Simulation summary

Al-doped, O-deficient tetragonal Hf0.5Zr0.5O2 (P42/nmc) with Al on 12.5% of cation sites and compensating vacancies on 3.12% of O sites, in-plane lattice fixed to the polar phase's (001) plane at -2% biaxial strain, most stable orientation of this phase, one Hf14Zr14Al4O62 special quasirandom structure
functional: DFT-PBEsol
remark: the same calculation in r2SCAN+rVV10 missed its lab check; the tetragonal cell is distorted, and is tetragonal only on average
energy relative to the monoclinic film: 22.3 meV per formula unit

antipolar Pbca-Hf0.5Zr0.5O2 with 12.5% of the host cations replaced by lanthanum and 3.12% of the oxygen sites left vacant to compensate, in-plane lattice fixed to the polar phase's (001) plane at -2% biaxial strain, most stable orientation of this phase, one Hf14Zr14La4O62 special quasirandom structure
functional: HSE06 on r2SCAN+rVV10 geometries
remark: not checked against measurements
energy relative to the monoclinic film: -20.8 meV per formula unit